Computed values

Crystal	System	Theory	Remark	Ga-69 isotropic HFCC [MHz]	Smallest-magnitude principal value of the ⁶⁹Ga hyperfine tensor [MHz]	Principal ⁶⁹Ga hyperfine coupling constant of intermediate magnitude [MHz]	Largest-magnitude principal value of the ⁶⁹Ga hyperfine tensor [MHz]
amorphous In-Ga-Zn-O (In:Ga:Zn = 1:3:2)	Ga atom (neighbours O at 1.79, 1.79 and 1.83 Å; nearest metal In at 2.90 Å; 2.42 Å from the defect) at an O vacancy (charge +1; the missing O was bonded to 2 Ga and 1 Zn; nearest metals Zn at 2.0 Å, Ga at 2.3 Å, Ga at 2.4 Å, Ga at 3.0 Å and In at 3.4 Å)	HSE06 on r2SCAN geometries	not checked against measurements; a learned potential made the glass; this method's Ga and In couplings were 30 to 70% too small in two measured radicals; the isotropic part lacks core polarization; this form is never the stable one in HSE06	765	715	720	859
am-Ga2O3	Ga atom (neighbours O at 1.80, 1.84, 1.87 and 1.88 Å; nearest metal Ga at 3.13 Å; 4.11 Å from the defect) at an O vacancy (charge +1; the missing O was bonded to 3 Ga; nearest metals Ga at 1.6 Å, Ga at 2.8 Å, Ga at 2.9 Å, Ga at 3.2 Å and Ga at 3.3 Å)	LAK on r2SCAN geometries	not checked against measurements; a learned potential made the glass; the isotropic part lacks core polarization; this form is never the stable one in HSE06	129	124	125	138
low-density a-InGaZnO4 (ρ = 5.24 g/cm³)	Ga atom (neighbours O at 1.82, 1.83, 1.87 and 1.97 Å; nearest metal Ga at 2.98 Å; 4.3 Å from the defect) at an O vacancy (charge +1; the missing O was bonded to 1 In and 3 Zn; nearest metals In at 1.9 Å, Zn at 2.3 Å, Zn at 2.3 Å, Zn at 2.5 Å and Ga at 3.8 Å)	LAK on r2SCAN geometries	not checked against measurements; a learned potential made the glass; the isotropic part lacks core polarization; this form is never the stable one in HSE06	48.0	45.6	46.5	51.8
amorphous Ga-Zn oxide (Ga:Zn = 1:1)	Ga atom (neighbours O at 1.87, 1.91, 1.93, 2.06 and 2.11 Å; nearest metal Zn at 2.91 Å; 2.4 Å from the defect) at an O vacancy holding one H (charge 0; as H on metal; the missing O was bonded to 2 Ga and 2 Zn; nearest metals Zn at 1.9 Å, Zn at 2.0 Å, Ga at 2.4 Å, Ga at 2.4 Å and Zn at 3.1 Å)	DFT (r2SCAN)	not checked against measurements; a learned potential made the glass; this method's Ga and In couplings were 30 to 70% too small in two measured radicals; the isotropic part lacks core polarization; this form is never the stable one in HSE06	63.9	58.9	60.2	72.5
amorphous In-Ga-Zn-O (In:Ga:Zn = 1:2:1)	Ga atom (neighbours O at 1.87, 1.90, 1.91, 2.01 and 2.02 Å; nearest metal Ga at 2.87 Å; 5.08 Å from the defect) at an O vacancy (charge +1; the missing O was bonded to 1 In, 2 Ga and 1 Zn; nearest metals Ga at 1.8 Å, Zn at 2.3 Å, Ga at 2.4 Å, In at 2.5 Å and Ga at 3.6 Å)	DFT (r2SCAN)	not checked against measurements; a learned potential made the glass; this method's Ga and In couplings were 30 to 70% too small in two measured radicals; the isotropic part lacks core polarization; this form is never the stable one in HSE06	59.7	57.9	58.1	63.2
amorphous In-Ga oxide (In:Ga = 1:5)	Ga atom (neighbours O at 1.81, 1.86, 1.87 and 1.89 Å; nearest metal Ga at 2.89 Å; 4.01 Å from the defect) at an O vacancy (charge +1; the missing O was bonded to 3 Ga; nearest metals Ga at 1.2 Å, Ga at 1.8 Å, Ga at 3.3 Å, Ga at 3.6 Å and Ga at 3.6 Å)	HSE06 on r2SCAN geometries	not checked against measurements; a learned potential made the glass; this method's Ga and In couplings were 30 to 70% too small in two measured radicals; the isotropic part lacks core polarization; this form is never the stable one in HSE06	376	364	364	400
amorphous In-Ga-Zn-O (In:Ga:Zn = 5:1:6)	Ga atom (neighbours O at 1.87, 1.89 and 1.91 Å; nearest metal Zn at 3.18 Å; 1.8 Å from the defect) with the most spin in its sphere at an O vacancy (charge +1; the missing O was bonded to 1 In, 1 Ga and 1 Zn; nearest metals Ga at 1.8 Å, Zn at 2.1 Å, In at 2.4 Å, Zn at 3.3 Å and Zn at 3.8 Å)	DFT (r2SCAN)	not checked against measurements; a learned potential made the glass; it may ionize in a larger cell; this method's Ga and In couplings were 30 to 70% too small in two measured radicals; the isotropic part lacks core polarization; this form is never the stable one in HSE06	2294	2230	2234	2418
a-GaZnO (Ga:Zn = 5:1)	Ga atom (neighbours O at 1.85, 1.91 and 1.92 Å; nearest metal Zn at 2.86 Å; 1.73 Å from the defect) with the most spin in its sphere at an O vacancy holding two H (charge +1; as H2; the missing O was bonded to 3 Ga; nearest metals Ga at 1.7 Å, Ga at 2.6 Å, Ga at 2.8 Å, Ga at 2.9 Å and Ga at 3.4 Å)	HSE06 on r2SCAN geometries	not checked against measurements; a learned potential made the glass; this method's Ga and In couplings were 30 to 70% too small in two measured radicals; the isotropic part lacks core polarization; this form is never the stable one in HSE06	4131	4045	4046	4302
amorphous Ga-Zn oxide (Ga:Zn = 2:1)	Ga atom (neighbours O at 1.82, 1.85, 1.86 and 1.89 Å; nearest metal Ga at 3.03 Å; 4.31 Å from the defect) at an O vacancy (charge +1; the missing O was bonded to 2 Ga and 1 Zn; nearest metals Zn at 1.6 Å, Ga at 1.7 Å, Ga at 3.1 Å, Ga at 3.3 Å and Ga at 3.3 Å)	DFT (r2SCAN)	not checked against measurements; a learned potential made the glass; this method's Ga and In couplings were 30 to 70% too small in two measured radicals; the isotropic part lacks core polarization; this form is never the stable one in HSE06	131	127	127	139
amorphous In-Ga-Zn-O (In:Ga:Zn = 2:1:1)	Ga atom (neighbours O at 1.83, 1.84 and 1.88 Å; nearest metal Zn at 2.89 Å; 1.74 Å from the defect) at an O vacancy (charge +1; the missing O was bonded to 1 In, 1 Ga and 1 Zn; nearest metals Ga at 1.7 Å, In at 1.9 Å, Zn at 2.0 Å, Ga at 3.2 Å and Zn at 3.5 Å)	HSE06 on r2SCAN geometries	not checked against measurements; a learned potential made the glass; this method's Ga and In couplings were 30 to 70% too small in two measured radicals; the isotropic part lacks core polarization; this form is never the stable one in HSE06	726	684	685	808
a-GaZnO (Ga:Zn = 1:2)	Ga atom (neighbours O at 1.85, 1.85, 1.85 and 1.87 Å; nearest metal Ga at 2.73 Å; 4.3 Å from the defect) at an O vacancy (charge +1; the missing O was bonded to 1 Ga and 3 Zn; nearest metals Ga at 2.0 Å, Zn at 2.2 Å, Zn at 2.3 Å, Zn at 2.7 Å and Zn at 3.3 Å)	LAK on r2SCAN geometries	not checked against measurements; a learned potential made the glass; the isotropic part lacks core polarization; this form is never the stable one in HSE06	46.3	45.0	46.8	47.1
amorphous In-Ga-Zn-O (In:Ga:Zn = 1:3:6)	Ga atom (neighbours O at 1.78, 1.85, 1.89 and 1.89 Å; nearest metal Zn at 3.06 Å; 3.43 Å from the defect) at an O vacancy holding one H (charge 0; as H on metal; the missing O was bonded to 2 Ga and 2 Zn; nearest metals Zn at 1.8 Å, Zn at 2.2 Å, Ga at 2.7 Å, Ga at 3.1 Å and Ga at 3.4 Å)	DFT (r2SCAN)	not checked against measurements; a learned potential made the glass; this method's Ga and In couplings were 30 to 70% too small in two measured radicals; the isotropic part lacks core polarization; this form is never the stable one in HSE06	54.5	52.2	52.9	58.4
a-InGaO (In:Ga = 1:1)	Ga atom (neighbours O at 1.83, 1.84 and 1.89 Å; nearest metal Ga at 3.02 Å; 1.77 Å from the defect) with the most spin in its sphere at an O vacancy (charge +1; the missing O was bonded to 3 Ga; nearest metals Ga at 1.8 Å, Ga at 2.5 Å, Ga at 2.7 Å, In at 3.0 Å and Ga at 3.3 Å)	LAK on r2SCAN geometries	not checked against measurements; a learned potential made the glass; it may ionize in a larger cell; the isotropic part lacks core polarization; this form is never the stable one in HSE06	2364	2294	2295	2502
a-GaZnO (Ga:Zn = 1:5)	Ga atom (neighbours O at 1.83, 1.86, 1.87 and 1.97 Å; nearest metal Zn at 2.99 Å; 4.58 Å from the defect) at an O vacancy (charge +1; the missing O was bonded to 1 Ga and 2 Zn; nearest metals Ga at 1.8 Å, Zn at 1.8 Å, Zn at 1.8 Å, Zn at 3.1 Å and Zn at 3.4 Å)	HSE06 on r2SCAN geometries	not checked against measurements; a learned potential made the glass; this method's Ga and In couplings were 30 to 70% too small in two measured radicals; the isotropic part lacks core polarization; this form is never the stable one in HSE06	92.0	88.0	88.0	100
amorphous In-Ga-Zn-O (In:Ga:Zn = 2:1:2)	Ga atom (neighbours O at 1.83, 1.90 and 1.91 Å; nearest metal Zn at 2.86 Å; 1.88 Å from the defect) with the most spin in its sphere at an O vacancy (charge +1; the missing O was bonded to 1 In and 2 Ga; nearest metals Ga at 1.7 Å, Ga at 1.9 Å, In at 2.6 Å, Ga at 3.1 Å and Zn at 3.4 Å)	LAK on r2SCAN geometries	not checked against measurements; a learned potential made the glass; the isotropic part lacks core polarization; this form is never the stable one in HSE06	1105	1042	1047	1226